Calculated properties

At the r2SCAN shifted to the HSE06 gap level, W3TiK2O12 in R-3m shows a refractive index n (λ → ∞) of 2.18, an electronic dielectric constant of 4.75, an optical constant n at 589 nm of 2.29, a zero-frequency electronic birefringence Δn(0) of 0.090, a Δn(589 nm) of 0.102 and an Abbe value of 15.

At the DFT-r2SCAN level, Fe12Zr2P7 in P-6 shows a reflectance at 450 nm of 50 %, a reflectance at 550 nm of 51 %, a reflectance at 633 nm of 53 % and a reflectance at 650 nm of 53 %.

At the DFT-r2SCAN level, LiCmO2 in P21/c shows a m*_DOS (electrons) of 0.88 mₑ, a conduction band effective density of states N_c at 300 K of 2.1e+19 cm^-3, a spacing of the two lowest conduction bands in the spin channel of the CBM of 0.47 eV, a hole effective mass of 7.7 mₑ, an effective hole mass for density of states calculations of 7.3 mₑ and a N_V (300 K) of 4.9e+20 cm^-3.

According to DFT-r2SCAN, AlCo2Ta2 in P4/mbm has a V/N of 14.4 Å³ per atom.

At the r2SCAN+rVV10 level, In2Hg3Se6 in R3 shows a mean Bader charge on mercury atoms of 0.41 e, a mean Bader charge on indium atoms of 1.14 e and a mean Bader charge on selenium atoms of -0.58 e.

According to DFT-r2SCAN, antifluorite magnesium methanide has a Bader volume averaged over Mg sites of 5.7 Å³ and a Bader volume averaged over C sites of 28.5 Å³.

According to DFT-r2SCAN, Ni2Sc3Y2 in C2/m has a formation energy per atom of -0.24 eV/atom.

According to r2SCAN+rVV10, GaCu2Ba2 in R-3m has a Cu NQCC (absolute value) of 35.6 MHz, a highest NQR transition frequency for Cu of 17.8 MHz, a principal EFG component V_zz at the Ga site of 6.48 ×10²¹ V/m², a quadrupole asymmetry parameter for gallium of 0.00, a Ga NQCC (absolute value) of 26.8 MHz and a highest NQR transition frequency for Ga of 13.4 MHz.